Simulation summary

With r2SCAN on HSE06 geometries, we obtain for the Cd_Ga–Cd_Ga center in wurtzite GaN (No. 186) (charge -1, spin 1/2, about Cs symmetry, nucleus: N with 3 Ga at 1.90 to 1.92 Å and 1 Cd at 2.17 Å, 3.32 Å from the atom with the most spin) (remark: in a test radical the isotropic part was over 25% off the all-electron value) a ¹⁴N isotropic hyperfine coupling constant of 10.1 MHz and a ¹⁴N dipolar HFCC A_dip (A∥ = A_iso + 2A_dip) of 6.14 MHz.
Calculations on an O atom (bonded to 2 In and 2 Zn at 1.90 to 2.46 Å) in amorphous oxide of In and Zn in the atomic ratio 2:1 (defect-free quenched configuration #8) with r2SCAN meta-GGA (remark: such values missed their lab check; a learned potential made the glass) yield a ¹⁷O NMR quadrupolar coupling parameter C_Q of 3.21 MHz and a η (EFG) of 0.50.
With r2SCAN meta-GGA, we obtain for TaAl₃ (No. 139) (D0₂₂ structure, P = 4 GPa held constant, shear system (001)[010], other stresses relaxed, stress and strain taken relative to the state at pressure) (remark: not checked against measurements; in r2SCAN an instability sets in before the peak) an ideal shear strength (first maximum of the true stress) of 21.9 GPa and a γ_eng at τ_peak of 30 %.
Calculations on SiO₂(101)-supported Nb_4 (α-cristobalite phase, 2.4 –OSiMe3 and 2.4 –OH per nm² of surface) (lowest-energy flat-lying configuration) with r2SCAN+rVV10 (remark: may include a change of the surface itself; an atom lies within the surface) yield a shortest intracluster Nb–Nb distance of 2.31 Å, a closest contact with a surface H atom of 2.09 Å, a net Bader charge of the cluster of 1.51 e, a net Hirshfeld spin moment of the cluster of 1.6 μB and an adhesion energy relative to the free cluster frozen in its supported geometry (positive = bound) of 2.68 eV.
With RPBE//r2SCAN+rVV10, we obtain for the removal of one surface atom as NbF3(g) on bare Nb(110) following fluorine adsorption, 13.0 × 10¹⁴ cm⁻² F added (0.92 nm² supercell) (remark: not checked against measurements; an upper bound) a removal energy of the most easily removed site found, with surface species providing any ligands of 5.65 eV.
With HSE06 on r2SCAN geometries, we obtain for an O atom (bonded to 3 In; 3.83 Å from the defect) at interstitial H (charge -1; as H on metal; nearest metals Ga at 1.6 Å, In at 2.1 Å, In at 2.6 Å, In at 3.2 Å and In at 3.5 Å) in amorphous oxide of In and Ga in the atomic ratio 2:1 (remark: such values missed their lab check; a learned potential made the glass; usually not the lowest form at this charge) a ¹⁷O NMR quadrupolar coupling parameter C_Q of 4.93 MHz.
Calculations on F_O in amorphous In-Ga-Zn-O (In:Ga:Zn = 1:1:4) (at an O position whose bonds measured 1.97 and 1.97 Å to Zn and 2.08 and 2.48 Å to In before the defect was created) with HSE06 hybrid DFT (remark: a learned potential made the glass; not checked against measurements; one site in one model) yield a Fermi level, counted upwards from the conduction band minimum, at which the ion takes two electrons and parts into a neutral O vacancy and a distant ion (charge +1) of 0.46 eV.
With HSE06 on r2SCAN geometries, we obtain for an In atom (bonded to 6 O; 3.12 Å from the defect) at interstitial H (charge -1; as H on metal; nearest metals In at 1.8 Å, In at 1.9 Å, In at 3.0 Å, In at 3.1 Å and In at 3.1 Å) in amorphous In-Ga oxide (In:Ga = 3:1) (remark: such values missed their lab check, which had only other elements; a learned potential made the glass; usually not the lowest form at this charge) an indium-115 quadrupolar coupling C_Q of -176 MHz.
With scalar-relativistic r2SCAN, we obtain for an isolated neutral Tc–Re atom pair (ΔE = E_pair − ΣE_atom, lowest electronic state identified) (remark: not checked against measurements; r2SCAN's free Tc atom has a configuration that isn't the lowest in CCSD(T); lacks spin-orbit coupling, which matters here) an interaction potential at an internuclear distance of 1.1 Å of 132.0 eV, an interaction potential at an internuclear distance of 1.2 Å of 77.77 eV, an interaction potential at an internuclear distance of 1.3 Å of 44.30 eV, an interaction potential at an internuclear distance of 1.4 Å of 23.86 eV, an interaction potential at an internuclear distance of 1.5 Å of 11.56 eV and an interaction potential at an internuclear distance of 1.6 Å of 4.338 eV.
With r2SCAN on r2SCAN+rVV10 geometries, we obtain for the reaction P=O + HCl → P(Cl)-OH of one molecule with one P=O bond in BPSG oxide with atomic ratios B/Si = 3/14 and P/Si = 2/14 (simulation cell Si₂₈B₆P₄O₇₅) (for one 1.45 Å bond taken as typical, with the attacked P fourfold coordinated by O at 1.45, 1.57, 1.57 and 1.58 Å and the doubly bonded O 1-fold coordinated by P) (remark: not checked against measurements; the glass is a bond-switching model) a relative energy ΔE of the reactant complex (free gas + empty glass = 0) of -0.33 eV.
With PBE0-D3(BJ)/SMD//B3LYP-D4, we obtain for the Si(OH)₃-OGe(OH)₃ + H₃PO₄ + H₃O⁺ reaction (aqueous, Si-O cleavage, SiGe oxide cluster model) (associative mechanism, 3 additional explicit waters, preformed etchant complex at 1 mol/L) (remark: this method missed its lab check) a reactant-complex free energy at 25 °C, referenced to the free reactants of 11.4 kJ mol⁻¹, a Gibbs free energy at 25 °C of adduct intermediate Int1 referenced to the infinitely separated reactants of 45.1 kJ mol⁻¹, a G(TS2) − G(separated reactants) for H transfer at 25 °C of 54.8 kJ mol⁻¹, a relative free energy at 25 °C of the adduct formed as the second intermediate, with the sum of the isolated reactants set to zero of 55.9 kJ mol⁻¹ and a G_rel of the product complex (25 °C, reference: infinitely separated reactants) of 15.2 kJ mol⁻¹.
With PBEsol on rescaled r2SCAN geometries, we obtain for interstitial I in IrSi (Pnma) (another low site, I takes a site of Si and pushes that atom out, I next to 6 Ir and 3 Si, host Si displaced off the lattice sites, 0.13 Å from the nearest ideal Si site) (remark: not checked against measurements; the lowest interstitial has a host atom off its site, which may take a high barrier to reach; the small cell strains the interstitial, raising its energy) a ΔE without ZPE vs. the lowest-energy r2SCAN site (I next to 6 Ir and 3 Si, host Si off-lattice) of 0.11 eV.
With PBEsol (partly with r2SCAN force constants) + T-matrix and Boltzmann transport, we obtain for Cr_Zn in wurtzite ZnO (1 × 10^20 defects per cm^3, each with charge +2 and 2 unpaired electrons, no phonon scattering by free carriers) (remark: the same calculation in r2SCAN missed its lab check on dopants that give free carriers; the defect's scattering is probably a little low; leaves out scattering by the defect's spin or reorientation; the longest shear waves are probably too slow) an average inverse relaxation time for phonon-defect scattering at 0.5 THz (force-constant change ΔK only) of 0.019 ns⁻¹ and an average inverse relaxation time for phonon-defect scattering at 1 THz (force-constant change ΔK only) of 0.26 ns⁻¹.
Calculations on the transition state for diffusion of S into the Al/Ru-terminated RuAl(110) surface (1.3 S atoms/nm², between its most stable site up to 2.15 Å deep and that 2.15 to 4.3 Å deep) with rev-vdW-DF2 (remark: the saddle leads to a state with a displaced host atom) yield a height of the sulfur atom over the uppermost atoms of the pristine surface of -2.24 Å, a distance between S and the closest Al atom of 2.09 Å, a distance between S and the closest Ru atom of 2.17 Å and a partial charge on S from Bader analysis of -1.05 e.
Calculations on an O atom (bonded to 1 In and 2 Ga at 1.84 to 2.11 Å) (the lower in coupling of 2 such) in amorphous phase of In-Ga-Zn-O with 2:3:1 cation stoichiometry (defect-free quenched configuration #6) with r2SCAN meta-GGA (remark: such values missed their lab check; a learned potential made the glass) yield a ¹⁷O NMR quadrupolar coupling parameter C_Q of 4.22 MHz and a η (EFG) of 0.54.
Calculations on the reaction Al* + 3 F* + 2 pyridine(g) → Al vacancy + AlF3(py)2(g) (py = pyridine) at a top Al atom (originally bonded to 5 F) on AlF₃ in amorphous form (1.39 nm² supercell) with HSE06-D3(BJ)//r2SCAN+rVV10 (remark: not checked against measurements; one site of one small amorphous model) yield a ΔE_rxn per atom removed (overall reaction) of 1.19 eV.
Calculations on initially clean Si(111)-(2×2) adatom–rest-atom surface after adsorption of 15.6 Br atoms per nm² (1.53 nm² supercell) with r2SCAN+rVV10 (remark: a rebuilt layer, which a real surface needn't reach) yield a mean net atomic charge (Bader) of added Br with 1 Si neighbors of -0.67 e and a mean Br-Si bond length for added Br bonded to 1 Si of 2.235 Å.
Calculations on a lone Mn adatom on 3% biaxially compressed Ru(0001) with r2SCAN+rVV10 yield a dTS(ad–Ru), shortest, lowest-barrier hop of 2.49 Å, an adatom height at the transition state of the easiest hop, relative to the clean surface's outermost atom of 2.08 Å, a Bader charge at the transition state of the lowest-barrier hop of 0.63 e and an absolute Hirshfeld spin moment of the adatom at the saddle point of the easiest hop of 4.53 μB.
With r2SCAN meta-GGA, we obtain for the N_O defect in a-Ga-Zn-O (Ga/Zn = 1/5) (at an O position whose bonds to Zn were 1.85, 1.94, 2.02 and 2.44 Å long before the defect was created) (remark: a learned potential made the glass; not checked against measurements, and a related check on crystals missed; one site in one model; includes a lasting rearrangement of the glass) a (+/−) thermodynamic transition level above the valence band edge of 0.75 eV.
Calculations on SiH₃SiHSiH₃ adsorbed on the Si-terminated NbSi₂(10-12) surface pre-covered by 6.5 Br nm⁻² (supercell area of 1.53 nm²) with rev-vdW-DF2 (remark: the surface itself rearranges; the layer rearranges into a higher form than its reference, and a lower one may exist; an adsorbed state may be short-lived) yield a net QTAIM charge on the adsorbate of 0.10 e, an adsorption-induced work function shift Δφ of -0.07 eV and a maximum harmonic vibrational wavenumber of the adsorbate of 2170 cm^-1.
With HSE06 hybrid DFT, we obtain for an added Ge atom (bonded to 3 N at 1.87 to 1.91 Å; 0.7 Å into the GaN from the interface at the Ga face (0001) of GaN) at a Ga dangling bond (backed by three N) with Ge in place of the Ga (charge +1; spin moment 1 μB; 0.7 Å into the GaN from the interface at the Ga face (0001) of GaN) in a stack of SiO₂/GaN structure with polar interfaces (remark: one small model of the interface) an IAO-derived net atomic charge q(Ge) in the ground state of 1.01 e.
Calculations on the reaction Ta(CH₃)₃Cl₂* + H* → Ta(CH₃)₃Cl* + HCl* on Si-terminated TaSi₂(10-12) precovered with 13.8 H per nm² (supercell area of 1.53 nm²) with RPBE//rev-vdW-DF2 (remark: the layer rearranges into a higher form than its reference, and a lower one may exist; it binds differently on the clean surface) yield a difference in gas-referenced transition-state energy between the covered and clean surfaces (covered − clean) of 0.82 eV.
Calculations on an In atom (with a share of the trapped electrons; neighbours O at 2.11, 2.12, 2.17 and 2.17 Å; nearest metal In at 2.94 Å; 1.87 Å from the defect) at an O vacancy (charge 0; the missing O was bonded to 2 In and 1 Ga; nearest metals In at 1.3 Å, In at 1.9 Å, Ga at 2.6 Å, Zn at 3.1 Å and In at 3.9 Å) in amorphous phase of In-Ga-Zn-O with 4:1:1 cation stoichiometry with r2SCAN meta-GGA (remark: not checked against measurements; a learned potential made the glass; with the core hole its sign may differ) yield an initial-state In 1s core-level shift (CLS) from the mean In binding energy in the defect-free film of 0.03 eV and a ΔEB(In 1s, initial state) with respect to the same site in the defect-free cell of 0.38 eV.
With transition-state theory with Eckart tunneling on PW6B95-D3(BJ)//ωB97X-D3(BJ), we obtain for the gas-phase protolysis Ti(N(CH3)2)3Cp + HCOOH → Ti(N(CH3)2)3(HCOO) + CpH (remark: the same calculation in ωB97M-V missed its lab check on rates; part of the path wasn't followed, so the barrier may be higher) a log10 of the high-pressure-limit rate constant (cm³ molecule⁻¹ s⁻¹) at 100 °C of -25.7, a log10 of the high-pressure-limit rate constant (cm³ molecule⁻¹ s⁻¹) at 200 °C of -23.6, a log10 of the high-pressure-limit rate constant (cm³ molecule⁻¹ s⁻¹) at 300 °C of -22.1 and a log10 of the high-pressure-limit rate constant (cm³ molecule⁻¹ s⁻¹) at 400 °C of -21.0.
Calculations on the Cl_C–Si_C center in 4H-SiC (4H polytype, charge +2, spin 1/2, on the hexagonal site of C and the quasi-cubic site of C, about Cs symmetry, nucleus: Cl with 4 Si at 2.23 to 2.54 Å, part of the defect, 2.54 Å from the atom with the most spin) with DD-PBE0 on HSE06 geometries (remark: the isotropic part lacks core polarization) yield an isotropic hyperfine parameter A_iso of chlorine-35 of 70.3 MHz and an anisotropic ³⁵Cl hyperfine parameter b (A∥ = a + 2b) of 1.50 MHz.
Calculations on outward diffusion of H at the Ti(0001) surface (1.9 H atoms/nm², from its most stable site 2.15 to 4.3 Å deep to that up to 2.15 Å deep) with r2SCAN+rVV10 on rescaled rev-vdW-DF2 geometries (remark: the same calculation in rev-vdW-DF2 missed its lab check; magnetic, but relaxed without spin) yield an overall activation energy (no ZPE) of 0.54 eV.
With HISS, we obtain for oxygen vacancy near the GeO₂/Ge(111) interface (3.0 Å into a-GeO₂ from interface 1, 2 Ge neighbors, EF = E_VBM(Ge), O₂ molecule reference) (remark: one site in one model; not converged with the cell's size; not checked against measurements) a formation energy, charge state +2 of 5.04 eV.
Calculations on the metal atom (of those within 4 Å) whose 1s level changes most at an O vacancy (charge +2) in amorphous InGaZnO4 of low density (5.24 g/cm³) with HSE06 on r2SCAN geometries (remark: such values missed their lab check; a learned potential made the glass; some sites aren't minima in HSE06; most sites include a lasting rearrangement of the glass) yield a ⁶⁷Zn nuclear quadrupole coupling constant C_Q (mean absolute value, 21 sites with Zn in that position) of 41.9 MHz, a lowest absolute value of C_Q(⁶⁷Zn) across 21 Zn-occupied sites of 13.7 MHz, a maximum magnitude of the ⁶⁷Zn quadrupolar coupling constant C_Q over 21 sites where that atom is Zn of 58.3 MHz, a 1σ spread in the magnitude of C_Q(⁶⁷Zn) across 21 Zn sites of 14.3 MHz and a ⁶⁷Zn quadrupole coupling constant magnitude C_Q averaged over the 12 sites where the ⁶⁷Zn bonds to 3 O of 52.2 MHz.
Calculations on an unsupported 6-cation-layer ZrO₂ (-111) slab cleaved from the monoclinic P21/c phase (2 H₂O on each face, 2 Al_Zr + 1 V_O per 44 Å² cell, dopants in the surface cation layer) with LDA on r2SCAN+rVV10 geometries (remark: not checked against measurements; includes a lasting rearrangement of the host) yield an energy to dissolve Al from α-alumina, with the displaced host cations forming monoclinic ZrO₂ of 0.459 eV per Al.
With LAK on r2SCAN geometries, we obtain for an In atom (bonded to 5 O; 3.07 Å from the defect) at an O vacancy with one H 2.6 Å away (charge -1; as H on metal; the missing O was bonded to 3 In; the metals nearest to the vacant site are In at 1.7 Å, In at 1.8 Å, In at 2.3 Å, In at 3.1 Å and Ga at 3.4 Å) in amorphous phase of In-Ga-Zn-O with 2:1:1 cation stoichiometry (remark: such values missed their lab check, which had only other elements; a learned potential made the glass; it may ionize in a larger cell; metals trap two of the electrons, and in HSE06 such forms are almost never as stable as charge +1) an indium-115 quadrupolar coupling C_Q of 82 MHz.
With r2SCAN meta-GGA, we obtain for Mg-doped cubic BN (F-43m) with 3.12% of the B sites substituted (2.7×10²¹ cm⁻³) (ordered array of charge-neutral dopants, undoped r2SCAN cell parameters, dopant point group -43m) (remark: not checked against measurements) an average Mg nearest-neighbor distance of 1.821 Å, a shift of Mg away from its nominal lattice site of 0.00 Å, a magnetic moment per dopant atom of 0.92 μB and a mean nearest-neighbour distance at the substitution site in the pristine host of 1.563 Å.
With HSE06+D3(BJ), we obtain for an O vacancy near the interface of amorphous Al2O3 on SnO(001) (2.8 Å into the SnO from interface 2, at a site bonded to 4 Sn) (remark: one site in one model) a total spin magnetic moment (q = 0) of 0.00 μB and a nearest Sn–Sn spacing across the vacancy for q = 0 of 3.27 Å.